Computed values

BaNi2PAs (space group P4mm) (spin-polarized, FM) was studied in PBE, where its largest on-site spin moment equals 0.234 μB.
Ge5Sn (space group P3m1) was studied in PBEsol, where its E_form equals 0.04 eV atom⁻¹.